Si on the Hf sublattice at the 180° domain boundary on (100) in polar orthorhombic HfO₂ (Pca2_1, No. 29), tetragonal component reversed, polar layers kept in register, charge 0, site (0, 0, 0) in fractional coordinates of the non-polar parent cell, 51 Å² of wall for each defect, switching path with O crossing the cation plane by HSE06 on r2SCAN+rVV10 geometries (remark: not checked against measurements) -> pristine-wall migration barrier for the same area of wall 0.097 eV